Sr4SeS5 [Cm] / r2SCAN meta-GGA / average nearest-neighbor distance at the 7-coordinate Sr site 3.098 Å